Computed values

Q: What does MACE-MPA-0 (machine-learned potential) give for Sn3Hg3Se5Te in P3m1?
A: The enthalpy of formation is -0.25 eV/atom.

Task: estimate the DFT (LDA) result for HfPbN₂ in P4/nmm, no. 129 (on the lattice of BaHfN2).
Answer: directional harmonic mean hole mass ⟨1/m_h*⟩⁻¹ 0.319 m_e

Q: What does DFT (PBEsol) give for Rb2Al2PbSn in P4mm?
A: The V/N is 32.1 Å^3/atom.

Task: estimate the vdW-DF2 result for Al4N3As in Cm (remark: doubtful: it includes the strain energy of another functional's geometry).
Answer: enthalpy of formation -1.12 eV/atom

Q: What does SCAN+rVV10 give for Sc₂CI₂ in R3̄m, no. 166 (started as C2/m)?
A: The enthalpy of formation is -1.23 eV/atom.

Task: estimate the PET-OMat-S (machine-learned potential) result for Pb₃S₂Te in C2/m, no. 12 (C2/m order).
Answer: V/N 29.8 Å^3/atom

Task: estimate the hybrid DFT (HSE06) result for 1T-PdSe₂ (+1.2% shear strain between [0001] and [1-100]).
Answer: N(E) within ~0.2 eV of E_F 0.294 states/eV per atom, mean magnitude of the group velocity on the Fermi surface 4.926 10⁵ m/s, energy difference ΔE with respect to the unstrained lattice 0.145 meV/atom and τ 0.237 GPa

Task: estimate the PET-OMat-S+D3(BJ) (machine-learned potential) result for wurtzite-derived Mg₂SbN₃.
Answer: enthalpy of formation -0.53 eV/atom

Task: estimate the DFT (r2SCAN) result for C6H6S6 in P21/c (at 4.5 GPa).
Answer: computed E_g (direct) 2.484 eV

Q: What does DFT (r2SCAN) give for Zn₂Pd₈P in C2/m, no. 12?
A: The N(E) within ~0.4 eV of E_F is 0.421 states/eV per atom.

Task: estimate the hybrid DFT (HSE06) result for Ti₃HfP₂ in I4mm, no. 107 (remark: without LO-TO splitting).
Answer: highest phonon wavenumber at q = 0 (without LO–TO splitting) 419 cm⁻¹

Task: estimate the DFT (r2SCAN) result for Rh₅VNb₄ in P4/mmm, no. 123 (-0.75% biaxial strain in the (001) plane) (remark: doubtful).
Answer: energy difference ΔE with respect to the unstrained lattice 1.957 meV/atom

Task: estimate the MACE-MPA-0 (machine-learned potential) result for LiNaSe in Cmme, no. 67.
Answer: enthalpy of formation -1.03 eV/atom

Q: What does PET-MAD-S 1.6 (machine-learned potential) give for AlIn₅Sb₆ in C222, no. 21?
A: The compression modulus is 44 GPa.

Q: What does r2SCAN+D3(BJ) give for PNO₂F₆ in C2/m, no. 12 (+2% biaxial strain in the (001) plane, other dimensions held)?
A: The energy difference ΔE with respect to the unstrained lattice is -0.467 meV/atom and the half-trace of the in-plane stress tensor (compression negative) is 0.871 GPa.

Task: estimate the BEEF-vdW result for Zn₂BaCs₂Te₄ in C2/m, no. 12 (remark: without LO-TO splitting).
Answer: highest phonon wavenumber at q = 0 (without LO–TO splitting) 181 cm⁻¹

Q: What does DFT (PBEsol) give for Sc3TiSn2N2 in P3m1?
A: The computed bandgap energy is 0.00 eV.

Q: What does SevenNet-0 (machine-learned potential) give for Rh₇Cr₃ in C2/m, no. 12 (remark: not the ground state; without LO-TO splitting)?
A: The highest phonon wavenumber at q = 0 (without LO–TO splitting) is 220 cm⁻¹.

Q: What does OFR2 give for AlAsS₂ in P2/c, no. 13?
A: The N(E) within ~0.2 eV of E_F is 0.166 states/eV per atom.

Q: What does PET-MAD-S 1.6 (machine-learned potential) give for Sn₂Ti₆As in P6̄2m, no. 189?
A: The Voigt–Reuss–Hill shear modulus is 38.54 GPa, the E_Hill is 103.9 GPa, the C11 is 174.0 GPa, the C12 is 77.71 GPa, the C13 is 105.0 GPa and the C33 is 116.6 GPa.

Task: estimate the DFT (PBEsol) result for In₃FeZr₂ in P6₃/mmc, no. 194 (on the lattice of Zr2FeAl3).
Answer: magnetic moment 0.14 μB per atom

Task: estimate the DFT (PBEsol) result for CoMnCsCl₆ in P312, no. 149.
Answer: maximum site-projected spin moment 4.349 Bohr magnetons

Q: What does RPA@r2SCAN give for anti-ThCr2Si2-type BiLa₂O₂?
A: The enthalpy of formation is -2.81 eV/atom.

Q: What does hybrid DFT (HSE06) give for Sn₃Sr₄O₁₀ in I4/mmm, no. 139?
A: The V/N is 14.0 Å^3/atom.